Simulation summary

formula & space group & system & functional & remark & result \\
\hline
Ti$_2$AlC & P6$_3$/mmc, #194 & cleavage fracture on (11$\bar{2}$0) planes, MAX-phase structure, cut between atomic planes 1.53 Å apart, with Ti, Al and C outermost on both sides & r2SCAN meta-GGA & r2SCAN probably overstates the clean faces' magnetism & traction (at a rigid opening of 1.4 Å) 20.0 GPa; traction (at a rigid opening of 1.9 Å) 10.8 GPa; traction (at a rigid opening of 2.6 Å) 4.25 GPa; traction (at a rigid opening of 3.6 Å) 1.23 GPa \\
4H-SiC & - & substitutional Y on the Si site, quasi-cubic Si site, spin moment 0 μB in charge state +1 and 1 μB in charge state 0 & r2SCAN meta-GGA & the spin is unsure; may be a broken-symmetry spin state; one charge would lose its carrier to a band; this method missed its lab check & transition level above valence band (+1/0) -0.04 eV; transition level below conduction band (+1/0) 2.65 eV \\